Task: estimate the HISS result for interstitial H near the HfO₂/Ga-terminated GaAs(001) interface (0.1 Å into the GaAs from interface 2, the lower cation-terminated (001) face of GaAs against HfO2, bonded to 1 O at charge +1, bonded to 1 Ga + 1 Hf at charge -1) (remark: one site in one model; a metastable level in HSE06; the H stays a proton, with its electrons on the stack's own atoms; the same calculation in HSE06 missed its lab check).
Answer: ε(+1/0) − E_VBM, GaAs 1.44 eV and ε(0/-1) − E_VBM, GaAs 1.03 eV